At the SCAN+rVV10 level, a Pb dopant on an In site (site 2 of 6) in In6NP3As2 (space group Pm) (1 in 12) (remark: doubtful: it includes the strain energy of another functional's geometry) shows a substitution energy of 1.17 eV.
According to WC, a Ge dopant on an In site (site 4 of 6) in In6Ag2Au5Sb2 (space group P1) (1 in 12) (remark: doubtful: it includes the strain energy of another functional's geometry) has a substitution energy of 0.55 eV.
At the PBEsol+D3(BJ) level, an Al dopant on a Ga site (site 2 of 6) in Ga6As5Sb (space group Pm) (1 in 24) (remark: doubtful: it includes the strain energy of another functional's geometry) shows a substitution energy of -0.17 eV.
At the PBEsol level, a S dopant on an As site in In2Cs2As2O (space group C2/m) (1 in 8) (remark: doubtful: the k-mesh, or the interpolation on it, may be too coarse) shows a substitution energy of -0.57 eV.
According to LDA, an In dopant on a Ti site in TiZrSeTe3 (space group Pm) (1 in 4) (remark: doubtful: it includes the strain energy of another functional's geometry) has a substitution energy of 2.30 eV.
At the HSE06 level, As substituting for N (site 4 of 4) in Mg2SnSiN4 (space group P21) (1 in 16) shows a substitution energy of 2.26 eV.
According to PBEsol+D3(BJ), a Sb dopant on a Se site (site 1 of 2) in Cu3PS2Se2 (space group Pmn2_1) (1 in 8) (remark: doubtful: it includes the strain energy of another functional's geometry) has a substitution energy of 1.35 eV.
According to r2SCAN+D3(BJ)-ATM+SOC, a Mo dopant on a Nb site (site 5 of 5) in ordered NbAs0.5P0.5 (space group C2) (1 in 16) (remark: doubtful: it includes the strain energy of another functional's geometry) has a substitution energy of 1.07 eV.
At the PET-MAD-S 1.6 (machine-learned potential) level, a Cl dopant on a Se site in SnHgCu2S3Se (space group Cm) (1 in 4) shows a substitution energy of -0.05 eV.
According to PBEsol, As substituting for Au in CrMn2AuN (space group P2) (1 in 6) has a substitution energy of 0.06 eV.
According to r2SCAN+D3(BJ), F substituting for S (site 2 of 3) in Hf3Ta2S3Se7 (space group P3m1) (1 in 9) has a substitution energy of -1.53 eV.
According to MACE-MPA-0 (machine-learned potential), C substituting for P in ZnSnPSb (space group I212121) (1 in 8) has a substitution energy of 2.80 eV.